Computed values

r²SCAN+rVV10 predicts that the reaction C3H9OSi* + H2O → C3H10OSi + OH* at a full inhibitor layer of (dimethylamino)trimethylsilane (bound by SiMe3(NMe2) + H* → SiC3H9* + C2H7N; 3.0 per nm²) on hydroxylated monoclinic ZrO₂(1̄11) facet bearing 4.5 bridging OH groups per square nanometer (cell footprint 1.33 nm²) has a bond distance of the new O-Zr bond in the final state of 2.04 Å.